First-principles data

Ta2Zn2C [R-3m] by DFT-PBEsol -> average volume per atom 14.3 A^3/atom